Simulation summary

Ba3Hf2SnO9 (space group Cmmm), at 10 GPa / DFT (PBE) / volume 13.9 Å³/atom
ordered Si0.5Ge0.5C (space group P-6m2), -2.25% (10-10) biaxial strain / vdW-DF-C09 / volume 14.2 Å³/atom
ordered ZrSi0.75Ge0.25 (space group P2/m) / PET-MAD-S 1.6 (machine-learned potential) / volume 18.8 Å³/atom
ordered Ca0.5Sr0.5SnO3 (space group P4/mmm) / MACE-MPA-0 (machine-learned potential) / volume 13.7 Å³/atom
Pt5PdGe2Si (space group Amm2), at 9 GPa / DFT (PBEsol) / volume 14.3 Å³/atom
HfPd5 intermetallic (space group F-43m) / DFT (PBEsol) / volume 15.7 Å³/atom
ordered Hf0.25Ti0.25Zr0.5O2 (space group P-42m) / PET-MAD-S 1.6 (machine-learned potential) / volume 10.8 Å³/atom
Pd2Pt2GeSi (space group P-6m2) / PET-OMat-S (machine-learned potential) / volume 15.0 Å³/atom